Computed values

Within DFT-r2SCAN, the (10-11) surface of Co4Pd (P-3m1) (8.8 Å film) is found to have a density of states within about 0.2 eV of the Fermi level of 0.764 states/eV per atom, a spin polarisation near the Fermi level of -65.02 % and a largest spin moment on one atom of 2.116 μB. The (11$\bar{2}$0) face of Sc$_4$InGeC$_2$ (P$\bar{6}$m2) (t$_{film}$ = 8.2 Å) was studied in HSE12+SOC (remark: doubtful), where its density of states within about 0.2 eV of the Fermi level equals 0.267 states/eV per atom. Within MS-PBEl, the (101) face of VCu$_2$ (I4/mmm) (t$_{film}$ = 9.8 Å) is found to have a density of states within about 0.2 eV of the Fermi level of 0.904 states/eV per atom. The (10$\bar{1}$0) face of VNi$_3$ (P6$_3$/mmc) (t$_{film}$ = 8.5 Å) was studied in vdW-DF-cx, where its density of states within about 0.2 eV of the Fermi level equals 0.738 states/eV per atom.